formula; symmetry; case; method; remark; result
amorphous Si3N4, surface groups: 4.3 NH2/nm² + 4.3 NH/nm²; -; "MoOF4 adsorbed on a full inhibitor layer of acetic acid (bound by AcOH + NH2* → C2H3O2* + NH3; 4.3 per nm²), in-plane cell area 1.16 nm²"; r2SCAN+rVV10; "not checked against measurements; one patch of a glass that a learned potential made; the slab has a lower form"; non-dissociative adsorption energy (negative if bound) -1.27 eV
polar Pca2₁ ZrO2 containing Cr on 12.5% of cation sites together with compensating O-site vacancies on 3.12% of O sites; -; zero stress, single Zr28Cr4O62 SQS, homogeneous polarization switching via Pbcm, O ions crossing the cation planes; r2SCAN; "not checked against measurements; includes an atom's hop to another site"; "activation barrier for ferroelectric switching 152.1 meV per formula unit; total energy change on polarization reversal with the dopant configuration frozen 21.8 meV per formula unit; spontaneous polarisation along c, taken as half the switched charge 75.9 μC/cm²"
chlorinated monoclinic HfO2(-111), with 2.3 terminal Cl and 6.9 bridging Cl per nm²; -; one impact of a neutral 25 eV Ar atom, incident along the normal, aimed at a point 0.1 Å from the highest atom, which is Cl, on a line that passes 0.07 Å from Cl 2.1 Å above the top and 0.70 Å from Hf 0.2 Å below the top, slab at 0 K, depths below the host's highest atom, negative above it; r2SCAN molecular dynamics; one trajectory, not a mean; "instantaneous slab kinetic energy (t = 1.2 fs) 0.00 eV; instantaneous slab kinetic energy (t = 7.1 fs) 0.00 eV; instantaneous slab kinetic energy (t = 13.1 fs) 0.02 eV; instantaneous slab kinetic energy (t = 19.4 fs) 0.91 eV; instantaneous slab kinetic energy (t = 24.4 fs) 5.77 eV; instantaneous slab kinetic energy (t = 39.8 fs) 15.76 eV"
an isolated pair of neutral Ba and La atoms; -; lowest electronic state found, relative to the separate atoms; scalar-relativistic PBE0; not checked against measurements; "interaction energy at a separation of 2.4 Å 0.891 eV; interaction energy at a separation of 2.6 Å -0.223 eV; interaction energy at a separation of 2.8 Å -0.731 eV"
CoYC2; #38; r2SCAN-relaxed structure, a < b < c; PBEsol; -; mean Fermi velocity vF 2.59 ×10⁵ m/s
alpha-Al2O3; -; W_{i} defect, charge +1, spin 1/2, about Ci symmetry, nucleus: Al with 6 O at 1.79 to 2.22 Å and 1 W at 2.28 Å, 2.28 Å from the atom with the most spin, mean of 2 alike; r2SCAN on HSE06 geometries; the isotropic part lacks core polarization; "isotropic hyperfine parameter a for ²⁷Al -23.6 MHz; axial part b of the aluminum-27 hyperfine interaction (A∥ = A_iso + 2b) 0.67 MHz"
CaHfO3 with the perovskite structure; -; (001) epilayer with -3% biaxial strain, sp. gr. P21/m, pseudocubic a ≤ b; LDA; the same calculation in PBEsol on the r2SCAN+rVV10 structure missed its lab check; "optical dielectric constant along the a axis 4.52; electronic dielectric constant ε∞ along b 4.42; clamped-ion dielectric constant in the c direction 4.57"
gas-phase reaction IrCp(CO)2 → Ir(CO)2 + Cp; -; -; a collision-limit estimate on r2SCAN-D4//PBE0-D3(BJ) with Lindemann falloff; "not checked against measurements; spin-orbit coupling is treated only roughly"; log10 of an upper bound on the rate constant in s⁻¹ at 300 °C, in 100 Pa of N2 -15.9
the gas-phase reaction cyclo[CH2CHCHCH2CHCHCHCH] → cyclo[CHCHCHCHCHCHCHCH] + H2; -; -; CCSD(T)//PBE0-D3(BJ); not checked against measurements; reaction enthalpy ΔrH at T = 298 K 93.4 kJ/mol
P42/nmc Hf0.5Zr0.5O2 containing 12.5 cation% La, 6.25 cation% Ge and compensating vacancies on 3.12% of O sites; -; stress-free, Hf13Zr13La4Ge2O62 SQS supercell, one configuration; r2SCAN+rVV10; the tetragonal cell is distorted, and is tetragonal only on average; "effective coordination number of La 7.6; average bond length of La 2.442 Å; effective coordination number of Hf 6.5; average bond length of Hf 2.129 Å; effective coordination number of Zr 6.4; average bond length of Zr 2.140 Å"
amorphous In-Ga-Zn oxide (In:Ga:Zn = 3:1:2); -; O atom (bonded to 3 In and 1 Ga at 2.13 to 2.38 Å), defect-free, quenched sample 2; LAK on r2SCAN geometries; "such values missed their lab check; a learned potential made the glass"; ¹⁷O QCC (C_Q) 3.24 MHz
an O vacancy with added 2 H near the interface of amorphous HfO2 on amorphous InGaZnO4; -; 5.7 Å into the amorphous HfO2 from interface 1; r2SCAN; "one site in one model; a lower structure may be missing; the passivant doesn't stay bonded at the defect; includes a wider rearrangement of the stack; not checked against measurements"; "binding energy (positive if bound) relative to 2 separate atoms of interstitial H 5.6 Å into the amorphous HfO2, Fermi level at the VBM of amorphous InGaZnO4 0.11 eV; Eb (positive = bound) vs. 2 isolated interstitial H atoms 5.6 Å into a-HfO2, EF at midgap of a-InGaZnO4 0.11 eV; binding energy (positive if bound) relative to 2 separate atoms of interstitial H 5.6 Å into the amorphous HfO2, Fermi level at the CBM of amorphous InGaZnO4 0.11 eV"
gaseous Bi(NMe2); -; name: (dimethylamido)bismuth; ωB97M-V//ωB97X-D3(BJ); "the singlet is spin-contaminated, so the true gap may differ much; a ground state's spin is unsure"; singlet–triplet electronic energy gap (ES − ET) 0.10 eV
alpha-quartz SiO2; -; C_{i} defect, charge -2, atom: C with 1 O at 1.45 Å and 2 Si at 1.75 Å, part of the defect; r2SCAN; -; net Bader charge on C in the ground state -1.47 e
amorphous InGaZnO4; -; "O atom (bonded to 1 In, 2 Ga and 1 Zn; 3.07 Å from the defect) at an O vacancy holding one H (charge +1; as H on metal; the missing O was bonded to 1 In, 2 Ga and 1 Zn; nearest metals Zn at 2.0 Å, Ga at 2.2 Å, In at 2.3 Å, Zn at 3.3 Å and Ga at 3.4 Å)"; LAK on r2SCAN geometries; "such values missed their lab check; a learned potential made the glass; includes a lasting rearrangement of the glass; the sign means little, as η is near 1"; ¹⁷O QCC (C_Q) 2.49 MHz
an isolated pair of neutral Sb and Ir atoms; -; lowest electronic state found, relative to the separate atoms; scalar-relativistic CCSD(T); "not checked against measurements; lacks spin-orbit coupling, which matters here"; "interaction energy at a separation of 1.1 Å 202.9 eV; interaction energy at a separation of 1.2 Å 131.1 eV; interaction energy at a separation of 1.3 Å 84.75 eV; interaction energy at a separation of 1.4 Å 53.49 eV; interaction energy at a separation of 1.5 Å 32.58 eV; interaction energy at a separation of 1.6 Å 18.95 eV"
SnS-structured monolayer GeS; -; polar input structure, geometry optimized; PBEsol with spin-orbit coupling; not checked against measurements; calculated band gap Eg 1.2 eV
the reaction cyclo[CH(SiCl3)CHCHCHCH]* → (Cp)* + SiCl3* on Co/Si-terminated CoSi2(110); -; -; rev-vdW-DF2; not checked against measurements; ΔEr (each adsorbed species calculated separately) -0.45 eV
zinc-blende-type GaN alloyed with Lu at a cation fraction of 8.33%; -; stress-free, Ga44Lu4N48 SQS supercell, one configuration; r2SCAN+rVV10; -; "Bader charge of Ga (average) 1.64 e; Bader charge of Lu (average) 1.94 e; Bader charge of N (average) -1.67 e"
Si(100)-(2×1), with one H on each dimer atom; -; reaction Si-H* + HfI4 → Si-HfI3* + HI, 1.18 nm² cell; ωB97M-V//r2SCAN+rVV10; not checked against measurements; "energy change of reaction from isolated reactants to adsorbed products 0.78 eV; ΔE, separated reactants → separated products 1.15 eV; energy cost of desorbing the volatile by-product 0.37 eV"
the reaction AlH(CH3)2Cl* → Al(CH3)2Cl* + H* on Al/Rh-terminated RhAl(110); -; -; harmonic transition-state theory on optB88-vdW//rev-vdW-DF2; "the same calculation in rev-vdW-DF2 missed its lab check on barriers; a bond is so stretched that an adsorbate may be little more than its pieces"; "200 °C forward rate constant, log10(k/s⁻¹) 12.8; 300 °C forward rate constant, log10(k/s⁻¹) 12.8; 400 °C forward rate constant, log10(k/s⁻¹) 12.8"
I on Se's site in free-standing monolayer 2H-MoSe2; -; -; r2SCAN+rVV10 with spin–orbit coupling; such values missed their lab check; "(+/0) defect level above the top of the valence band 0.88 eV; donor ionization energy (+/0) 0.58 eV; absolute (+1/0) transition level (vacuum level = 0) -4.60 eV; acceptor ionization energy (0/-) 1.59 eV; (0/-) defect level below the bottom of the conduction band -0.13 eV; absolute (0/-1) transition level (vacuum level = 0) -3.89 eV"
dissociation of Mo(C6H6)(NH3)* into Mo(C6H6)* and NH3* on Mo/N-terminated β-Mo2N(001); -; -; r2SCAN+rVV10//rev-vdW-DF2; "the same calculation in rev-vdW-DF2 missed its lab check; close to its periodic image, so may depend on the cell's size"; energy barrier for the surface reaction from the adsorbed initial state 0.73 eV
SiC; #186; 4H phase, isotropic in-plane tensile strain in (10-10), relaxed along the plane normal; r2SCAN; -; "E_strain at 0.8% biaxial strain 2.3 meV per atom; E_strain at 2% biaxial strain 14.2 meV per atom; E_strain at 4% biaxial strain 54.9 meV per atom; E_strain at 6% biaxial strain 118.8 meV per atom; E_strain at 8% biaxial strain 202.3 meV per atom; E_strain at 10% biaxial strain 302.4 meV per atom"
the reaction Al(CH3)3Cl* + Cu* → Al(CH3)2Cl* + Cu(CH3)* on Al-terminated θ-CuAl2(001); -; -; RPBE//rev-vdW-DF2; "the surface itself rearranges; the saddle is only one stage's, and another may be higher; DFT didn't follow the whole path"; transition-state energy relative to the separately adsorbed reactants 0.29 eV
La2C3; #220; r2SCAN-relaxed structure; HSE06 + Boltzmann transport with a constant relaxation time; the same calculation in r2SCAN missed its lab check on Hall coefficients for a constant mean free path; normal Hall coefficient at 295 K (low field, negative for n-type conduction) 0.851 ×10⁻¹⁰ m³/C
AlN(10-10), with one F on each top Al and one H on each top N, after replacing 4.3 N per nm² by 3 F each; -; 0.93 nm² slab cell; HSE06//r2SCAN+rVV10; a rebuilt layer, which a real surface needn't reach; "HOMO level of the slab's upper half relative to vacuum -6.32 eV; CBM of the slab's upper half vs. vacuum -2.04 eV"
dissociation of adsorbed Cp into adsorbed cyclo[CCHCHCHCH] and an adsorbed H atom on Ru(0001); -; -; r2SCAN+rVV10//rev-vdW-DF2; not checked against measurements; ΔEr (each adsorbed species calculated separately) 0.28 eV
homogeneous gas-phase silylation step TiCl4 + Si2H6 → Ti(SiH3)Cl3 + SiH3Cl; -; -; PBE0-D3(BJ)//ωB97X-D3(BJ); not checked against measurements; enthalpy change of the reaction at 298 K 73.0 kJ/mol
InN(0001)-2x2 (N adatoms, otherwise H-covered); -; reaction NH2* + H* → NH3(g) (recombinative desorption) at an adatom and the nearest rest atom (N-H and In-NH2), in-plane supercell area 1.30 nm²; transition-state theory on r2SCAN+rVV10; "this method missed its lab check on barriers; the products lie above the transition state"; "log10[k(400 °C)/s⁻¹] -0.5; log10[k(550 °C)/s⁻¹] 1.9; log10[k(700 °C)/s⁻¹] 3.7"
H-transfer step from adsorbed SiHCl3 to the Rh(111) surface, SiHCl3* → SiCl3* + H*; -; -; optB88-vdW//rev-vdW-DF2; not checked against measurements; ΔEr (each adsorbed species calculated separately) -1.59 eV
gaseous CrO2F2; -; name: difluorodioxochromium; PBE0-D3(BJ)//ωB97X-D3(BJ); "not checked against measurements; the double hybrid and the other functionals disagree"; "IE_v 12.73 eV; AIE 12.29 eV; electron affinity (vertical) 3.02 eV; electron affinity E(optimized neutral) − E(optimized anion) 3.66 eV; negative-ion vertical detachment energy 4.24 eV"